Compound; Space group; Case; lab value; Functional; Remark; Result
InGa2PAs2; P3m1; -; -; r2SCAN; -; "lattice constant a 4.058 Å; lattice constant c 9.994 Å"
CsCl-type LuAu; -; zirconium replacing lutetium (Zr_{Lu}), 12.5% Zr; -; PBE; -; "lattice constant a 3.524 Å; mean distance from the doped site to its 8 nearest neighbours 2.992 Å; change in volume per atom -1.221 %"
Ti6CP5; P2/m; oxygen replacing phosphorus (O_{P}) (site 2 of 3), 20% O; -; PBEsol; -; "lattice constant a 5.707 Å; lattice constant b 3.279 Å; lattice constant c 8.440 Å; mean distance from the doped site to its 6 nearest neighbours 2.249 Å; change in volume per atom -6.820 %"
RhCo3; P-6m2; palladium replacing rhodium (Pd_{Rh}), 11.1% Pd; -; PBEsol; -; "lattice constant a 2.555 Å; lattice constant c 8.082 Å; mean distance from the doped site to its 12 nearest neighbours 2.576 Å; change in volume per atom 0.250 %"
Ti2InC MAX phase; -; silver replacing indium (Ag_{In}), 12.5% Ag; -; r2SCAN; -; "lattice constant a 3.121 Å; lattice constant c 14.19 Å; mean distance from the doped site to its 12 nearest neighbours 3.069 Å; change in volume per atom -0.549 %"
TiTaCN; R3m; vanadium replacing titanium, 1 in 13; -; r2SCAN; -; "lattice constant a 3.081 Å; lattice constant c 15.14 Å; mean distance from the doped site to its 6 nearest neighbours 2.167 Å; change in volume per atom -0.253 %"
WAl4; I4/m; -; -; PBE; -; "lattice constant a 6.562 Å; lattice constant c 3.580 Å"
NbW3; Cmmm; -; -; PBEsol; -; "lattice constant a 3.176 Å; lattice constant b 4.491 Å; lattice constant c 9.020 Å; density 16.64 g/cm³; mean distance to the nearest neighbour 2.727 Å; shortest distance between two atoms 2.719 Å"
CdAl2S4; I41/amd; -; -; PBEsol; -; "lattice constant a 7.252 Å; lattice constant c 10.25 Å"
Ag; Fm-3m; Au substituting for Ag, 1 in 27; -; PBEsol; doubtful: the cell may not be fully relaxed; "lattice constant a 4.053 Å; mean distance from the doped site to its 12 nearest neighbours 2.869 Å; change in volume per atom 0.128 %"
NaSbTe2; C2/m; -; "NaSbTe2 (cubic, Fm-3m): density 5.24 g/cm³ (calculated from lattice parameters; quenched, metastable)"; PBEsol; -; "lattice constant a 7.536 Å; lattice constant b 4.360 Å; lattice constant c 7.922 Å; density 5.381 g/cm³; mean distance to the nearest neighbour 3.098 Å; mean distance from Te to its 6 nearest neighbours 3.140 Å"
LiGa3; Pm-3m; -; -; r2SCAN; -; lattice constant a 4.003 Å